[PBEsol] CsNa2CuS2 (space group No. 139), (100) facet, slab thickness = 9.9 Å: surface energy = 0.35 J/m2
[HSE12s] Ba2Sr2PbTe5 (space group No. 38) (remark: doubtful: it includes the strain energy of another functional's geometry): energy of mixing from Sr4PbTe5 and Ba4PbTe5 in the I4/mmm structure = 14.68 meV/atom